Calculated properties

r²SCAN ΔSCF on r²SCAN+rVV10 geometries run on Ru(0001)-(2×2) with 0.25 ML of O in hcp sites, surface Ru atom (bonded to O and 9 Ru, and to C of the adsorbate; 1.1 Å below the adsorbate-free surface's top heavy atom; one of 2 alike) beside reacted AlHMe2 (split into CH4Al (on O and Ru) and CH3 (on Ru)), adsorbate coverage of 0.99 per nm² (remark: its lab check passed, but had no case like this; other products may be lower) finished: Ru 3d5/2 BE (vs. EF, one-point calibration to experiment) = 280.14 eV, Ru 3d5/2 core-level shift with respect to the substrate line = 0.14 eV, Ru 3d5/2 CLS in the initial-state approximation, relative to the substrate peak = 0.22 eV, relaxation contribution to the Ru 3d5/2 chemical shift with respect to the substrate peak = -0.08 eV